Simulation summary

formula; space group; case; method; remark; voltage for one added K atom [V]
MgHg2Cd2Te5; I-4m2; interstitial K; r2SCAN+rVV10; may include the filling of a band; 0.58